{"formula": "Cu-for-Al substitution at the Σ7 (321)[-111] STGB of CsCl-type RuAl", "case": "Al substitutional site, 2.2 Å off the boundary plane, 1 solute/1.00 nm²", "xc": "r²SCAN", "remark": "not checked against measurements", "segregation energy relative to a substitutional site in bulk RuAl (negative = favorable segregation) [eV]": -0.31}